Al solutes at the symmetric Σ7 (213̄0)[0001] tilt boundary in hcp Ru, boundary loaded with 1.64 solute atoms per nm²
functional: r²SCAN
remark: this method missed its lab check
E_seg at the most stable site (reference: most stable site in bulk Ru, negative = bound): -0.75 eV